With HSE12s, we obtain for Na substituting for Ag in φ-AgIn2 (space group I4/mcm) (12.5% Na) a density of states within about 0.4 eV of the Fermi level of 0.364 states/eV per atom.
With DFT (PBEsol), we obtain for orthorhombic HfGaAlTl (space group F222) a density of states within about 0.4 eV of the Fermi level of 0.286 states/eV per atom and an energy of mixing from HfGaAl2 and HfGaTl2 in the I4/mmm structure of 5.278 meV/atom.
Calculations on a neutral vacant Cu site (7-fold site) in monoclinic Ca3Cu7Ga2 (space group C2/m) (36 atoms/cell) with r2SCAN+rVV10 yield a density of states within about 0.4 eV of the Fermi level of 0.443 states/eV per atom.
With HSE06+D3(BJ), we obtain for a Sn-on-Bi substitution in rhombohedral Pt2BiSe3 (space group R-3m) (substitution level 1/4) a density of states within about 0.4 eV of the Fermi level of 0.335 states/eV per atom.
With DFT-LDA, we obtain for a Zr-on-Sc substitution in monoclinic Mg9LaSc2 (space group C2/m) (substitution level 1/6) a density of states within about 0.4 eV of the Fermi level of 0.881 states/eV per atom.
With r2SCAN-L, we obtain for orthorhombic MnFeCo4Pd2Ni8 (space group Fmmm) a density of states within about 0.4 eV of the Fermi level of 1.007 states/eV per atom, a spin polarisation near the Fermi level of -56.46 % and a largest spin moment on one atom of 3.212 μB.
Calculations on Cr substituting for Mn in MnPtNi2 (space group I-4m2) (1 in 8) with r2SCAN meta-GGA (remark: doubtful) yield a density of states within about 0.4 eV of the Fermi level of 0.867 states/eV per atom, a spin polarisation near the Fermi level of -54.96 %, a net spin moment of the cell of 12.65 μB and a largest spin moment on one atom of 3.866 μB.
Calculations on a neutral vacant C site in trigonal Sn3Ge4C (space group P3m1) (32 atoms/cell) with optB88-vdW yield a density of states within about 0.4 eV of the Fermi level of 0.255 states/eV per atom.